DFT results

* gaseous SiF2(OtBu), name: (tert-butoxo)difluorosilicon: ωB97M-V//ωB97X-D3(BJ) Si 3s AO contribution to the excess-electron MO (optimized anion) 39 %, Si 3p AO contribution to the excess-electron MO (optimized anion) 36 %, F 2p AO contribution to the excess-electron MO (optimized anion) 13 %, RMS radius of the excess-electron orbital in the relaxed anion 1.7 Å
* gaseous SiCl2(OH), name: dichloro(hydroxo)silicon: ωB97M-V//ωB97X-D3(BJ) Si 3s AO contribution to the excess-electron MO (optimized anion) 33 %, Si 3p AO contribution to the excess-electron MO (optimized anion) 32 %, Cl 3p AO contribution to the excess-electron MO (optimized anion) 27 %, RMS radius of the excess-electron orbital in the relaxed anion 1.9 Å
* gaseous SiOF(OH), name: fluoro(hydroxo)oxosilicon: ωB97M-V//ωB97X-D3(BJ) Si 3s AO contribution to the excess-electron MO (optimized anion) 30 %, Si 3p AO contribution to the excess-electron MO (optimized anion) 25 %, O 2p AO contribution to the excess-electron MO (optimized anion) 24 %, F 2p AO contribution to the excess-electron MO (optimized anion) 5 %, share of the attached electron's orbital in the relaxed anion not accounted for by the isolated atoms' occupied shells 13 %, RMS radius of the excess-electron orbital in the relaxed anion 1.8 Å
* gaseous SiFCl2Br, name: bromodichlorofluorosilane: ωB97M-V//ωB97X-D3(BJ) Si 3s AO contribution to the excess-electron MO (optimized anion) 30 %, Br 4p AO contribution to the excess-electron MO (optimized anion) 22 %, Cl 3p AO contribution to the excess-electron MO (optimized anion) 20 %, Si 3p AO contribution to the excess-electron MO (optimized anion) 19 %, share of the attached electron's orbital in the relaxed anion not accounted for by the isolated atoms' occupied shells 5 %, RMS radius of the excess-electron orbital in the relaxed anion 2.2 Å